Computed values

We ran PBEsol on Zr4PtGa in I422 and found that its bulk elastic modulus is 132 GPa. We ran MACE-MPA-0 (machine-learned potential) on C3GeSi10 in #160 and found that its bulk elastic modulus is 85 GPa. When In2Zn2SrBa in #164 is calculated with PET-OMat-S (machine-learned potential), the bulk elastic modulus is 29 GPa. When Al4Cu2NiRu in #47 is calculated with PBEsol, the bulk elastic modulus is 162 GPa. We ran PET-OMat-S (machine-learned potential) on Ag2PbSnCl6 in R3 and found that its bulk elastic modulus is 17 GPa. When ReCsCl6 in #148 is calculated with PET-OMat-S (machine-learned potential), the bulk elastic modulus is 6 GPa. We ran PBEsol on In2YCsBr5Cl in #1 and found that its bulk elastic modulus is 13 GPa. We ran SevenNet-l3i5 (machine-learned potential) on Pd3Rb2Se4 in #69 and found that its bulk elastic modulus is 15 GPa. We ran PBEsol on MgSrSi in #62 and found that its bulk elastic modulus is 47 GPa. We ran Stillinger-Weber (force field) on Zn7S2Te5 in #160 and found that its bulk elastic modulus is 78 GPa. When Rh6Zr2B in #225 is calculated with PBEsol, the bulk elastic modulus is 245 GPa. When Zn4Cd2TeSSe4 in #1 is calculated with r2SCAN, the bulk elastic modulus is 59 GPa.